Formula; Symmetry; Case; Theory; Remark; Result
BiSnSb2; R-3m; -; r2SCAN+rVV10; -; E_f 0.02 eV/atom
Ca2HfTiN4; P2/m; -; r²SCAN; -; "modulus of rigidity (G) 142 GPa; elastic modulus 340 GPa; Poisson ratio (ν) 0.19; calculated density 6.13 g/cm3; bulk modulus (K) 186 GPa; universal elastic anisotropy index 0.04"
ordered PuI0.5Br1.5; C2/m; -; r2SCAN+rVV10; -; "6d-projected electron count per Pu site in the occupied bands 1.8; 5f-projected electron count per Pu site in the occupied bands 5.6; normalized first moment of the occupied Pu 5f projected density of states about EF -0.91 eV; 5p-projected electron count per I site in the occupied bands 5.0; normalized first moment of the occupied I 5p projected density of states about EF -4.02 eV; 4p-projected electron count per Br site in the occupied bands 5.2"
ZrY2N3; P-3m1; -; r²SCAN; -; "modulus of rigidity (G) 147 GPa; elastic modulus 354 GPa; Poisson ratio (ν) 0.21; calculated density 6.33 g/cm3; bulk modulus (K) 200 GPa; universal elastic anisotropy index 0.02"
Sn2CoSr; Cmcm; -; r²SCAN; -; density of states at the Fermi level with spin-orbit coupling 0.47 per eV per atom
TaCo2LaBa2O8; P2/m; -; r2SCAN+U; -; "average partial charge on barium by Bader partitioning 1.58 e; average partial charge on lanthanum by Bader partitioning 2.12 e; average partial charge on cobalt by Bader partitioning 1.28 e; average partial charge on tantalum by Bader partitioning 2.99 e; average partial charge on oxygen by Bader partitioning -1.35 e"
GaIn2Ir2; Immm; -; r²SCAN; -; (ρλ)_max (worst transport axis) 20.2 ×10⁻¹⁶ Ω m²
Na2S5 (sodium pentasulfide); Pnma; -; r²SCAN; -; "hole effective mass along the b axis 1.3 m0; a-axis hole effective mass 2.7 m0; hole effective mass along [001] 2.8 m0"
TaMn2Se4; P-1; -; r²SCAN; -; "3d-projected electron count per Mn site in the occupied bands 5.3; normalized first moment of the occupied Mn 3d projected density of states about EF -3.38 eV; 5d-projected electron count per Ta site in the occupied bands 3.8; 4p-projected electron count per Se site in the occupied bands 4.7; normalized first moment of the occupied Se 4p projected density of states about EF -3.53 eV"
Ta5Si3B; P63/mcm; -; r²SCAN; -; E_f -0.68 eV/atom
La2Pt4Sn3Ge; P-4m2; -; r²SCAN; -; "hyperbolic bandwidth 0.00 eV; average interband dielectric loss factor ε″ over the 800–2500 nm band 33"
Sc2ZrRu2; Cmmm; -; r²SCAN; -; "ε2 at 0.5 eV excluding the intraband (Drude) term 26; ε2 at 0.75 eV excluding the intraband (Drude) term 15; ε2 at 1 eV excluding the intraband (Drude) term 17; ε2 at 1.25 eV excluding the intraband (Drude) term 22; ε2 at 1.5 eV excluding the intraband (Drude) term 21; ε2 at 2 eV excluding the intraband (Drude) term 22"
BiSbTe2; P3m1; -; r2SCAN+rVV10; -; density of states at the Fermi level with spin-orbit coupling 0.05 per eV per atom
SnMgTeO6; P321; 119Sn Mössbauer parameters; r²SCAN; -; "isomer shift (IS) at the Sn site relative to CaSnO3 or SnO2 0.08 mm/s; nuclear quadrupole splitting of Sn 0.32 mm/s; Vzz at the Sn nucleus -3.86 ×10²¹ V/m²; quadrupole asymmetry parameter for tin 0.06"
CuPtCl4; C2/c; -; r2SCAN+U+rVV10; -; magnetic moment per atom 0.00 μ_B/atom
AuCsTe; Pmma; -; r2SCAN+rVV10; -; incompressibility 17 GPa
Zn9Ga2Al; P4/mmm; -; r²SCAN; elastically unstable; calculated density 6.97 g/cm3
VScSbO6; C2/c; -; r2SCAN+U; -; "average Bader volume per Sc atom 8.8 Å3; average Bader volume per V atom 6.8 Å3; average Bader volume per Sb atom 8.8 Å3; average Bader volume per O atom 12.9 Å3"
Ga4RhNi3Y2; P-4m2; -; r²SCAN; -; "C11 170 GPa; C12 95.0 GPa; C13 114 GPa; C33 158 GPa; C44 50.0 GPa; C66 48.4 GPa"
Sc3Ga5O12; Ia-3d; -; HSE06; -; "calculated lowest direct bandgap 5.45 eV; calculated SOC-corrected band gap 5.45 eV"
Pt5W; Cmmm; -; r²SCAN; -; "Drude plasma frequency 3.98 eV; root mean square (RMS) electron velocity on the Fermi surface 3.39 ×10⁵ m/s; resistivity–mean free path product (ρλ) 11.8 ×10⁻¹⁶ Ω m²; minimum unscreened plasma frequency 3.38 eV; Drude plasma energy (maximum over directions) 4.39 eV; figure of merit ρλ along the optimal transport axis 9.63 ×10⁻¹⁶ Ω m²"
AmNi2GeP; I4mm; -; r²SCAN; -; E_f -0.77 eV/atom
AuRh2Mg3Y3; P-62m; -; r²SCAN; -; "average Bader volume per Y atom 16.8 Å3; average Bader volume per Mg atom 7.5 Å3; average Bader volume per Rh atom 37.8 Å3; average Bader volume per Au atom 42.5 Å3"
CrCoNiRh; Pmmm; -; r²SCAN; -; "(ρλ)_max (worst transport axis) 10.2 ×10⁻¹⁶ Ω m²; current spin polarization 60 %"